First-principles data

| crystal | system | theory | remark | result |
|---|---|---|---|---|
| wurtzite gallium nitride | complex formed by an O dopant on a N site and a vacant Ga site (ON–VGa), charge -2, atom: N with 3 Ga at 1.85 Å, 2.1 Å from the defect | PBEsol ΔSCF on r²SCAN geometries | such values missed their lab check | core-level N 1s binding-energy shift (relative to the perfect crystal) -2.12 eV |
| a-SiO2 (4.1 OH/nm²) | N atom (in C4H12N, which has no bond to the surface; bonded to 2 H and 2 C; donating 2 H bonds to O) of reacted HNEt2 (turned into C4H12N (with H from the slab, with no bond to the surface)), at a coverage of 0.69/nm² | PBEsol ΔSCF on r²SCAN+rVV10 geometries | not checked against measurements; one small patch, and a learned potential made the glass; the surface is metastable, as it has a lower form; other products may be lower | core-level N 1s binding-energy shift (relative to N bonded to H and 2 C in gaseous HNEt2) 2.58 eV |